Task: estimate the HSE06 with spin–orbit coupling result for holes in Ba2TeSe (R-3m).
Answer: S (600 K, doping 1e+18 cm⁻³) 564 μV/K, S (600 K, doping 1e+19 cm⁻³) 369 μV/K, S (600 K, doping 1e+20 cm⁻³) 200 μV/K and S (600 K, doping 1e+21 cm⁻³) 91 μV/K

Q: What does r2SCAN with spin–orbit coupling give for CdZnSeS (No. 156)?
A: The Seebeck tensor component Saa at 900 K without doping is -661 μV/K and the undoped c-axis Seebeck coefficient at 900 K is -785 μV/K.

Q: What does r2SCAN+rVV10 give for YMnTe₃ (No. 11)?
A: The root-mean-square displacement of Y along one axis at 298 K is 0.101 Å, the root-mean-square displacement of Mn along one axis at 298 K is 0.107 Å and the root-mean-square displacement of Te along one axis at 298 K is 0.105 Å.

Task: estimate the r2SCAN+U and HSE06 result for MgMn₅O₈ (No. 119) (remark: signs depend on the cell's orientation).
Answer: piezoelectric strain tensor component d15 -0.9 pC/N and piezoelectric strain tensor component d31 0.1 pC/N

Task: estimate the HSE06 with spin–orbit coupling result for electrons in the conduction band of SrZnHf₂N₄ (No. 63).
Answer: maximum S²σ/τ at 300 K 4.0 ×10¹⁰ W/(m K² s), maximum S²σ/τ at 600 K 11 ×10¹⁰ W/(m K² s) and maximum S²σ/τ at 900 K 21 ×10¹⁰ W/(m K² s)

Task: estimate the r2SCAN and r2SCAN+rVV10 result for Ag3VSe2S2 (Cmm2) (remark: signs depend on the cell's orientation).
Answer: purely electronic Pockels coefficient r33 1.51 pm/V, purely electronic Pockels coefficient r13 0.53 pm/V, purely electronic Pockels coefficient r51 0.53 pm/V, purely electronic Pockels coefficient r23 0.09 pm/V and purely electronic Pockels coefficient r42 0.09 pm/V

Q: What does r2SCAN meta-GGA give for Sr₃Cu₂O₅ (No. 71)?
A: The net magnetization is 0.00 μB per atom.

Task: estimate the r2SCAN+U and PBEsol+U result for MgCo₂F₆ (No. 146).
Answer: high-frequency dielectric constant 2.39, ε_ion 2.92, n 1.55, Δn 0.010, sub-bandgap reflectance 0.046 and electronic polarizability αe 8.30 Å³ per formula unit